Q: What does PBEsol give for a neutral O monovacancy (V_{O}) (site 4 of 4) in Lu2NbO8Ta (P2, No. 3) (24-atom cell)?
A: The computed widest gap in the density of states around E_F is 2.676 eV and the computed HOMO-LUMO gap is 0.627 eV.

Task: estimate the HSE06 result for an I-on-S substitution (I_{S}) (site 3 of 3) in Cd6S5Se (Pmmm, No. 47) (1 in 20).
Answer: computed widest gap in the density of states around E_F 0.829 eV and computed HOMO-LUMO gap 0.000 eV